Simulation summary

α-cristobalite SiO$_2$(101) surface with 4.9 single silanol groups per nm², C atom (in a molecule with no bond to the surface; bonded to 2 O and C) of intact adsorbed acetic acid, θ = 0.61 nm⁻² by HSE06 ΔSCF on r2SCAN+rVV10 geometries (remark: not checked against measurements; less sure, as electrons probably drifted into a level that the hole pulls down) -> core-level C 1s binding-energy shift (relative to C bonded to 2 O and C in gaseous AcOH) 0.11 eV